Computed values

We ran r2SCAN+D3(BJ) on a sheet of AuGaTe2 [Ibam] (1 layer) and found that its cleavage energy Ecl is 0.39 J m-2.

When a BiInAg(1 0 0) slab [Immm, #71] (8.3 Å slab) is calculated with MS1 (remark: doubtful: it includes the strain energy of another functional's geometry), the specific surface energy is 0.60 J m-2.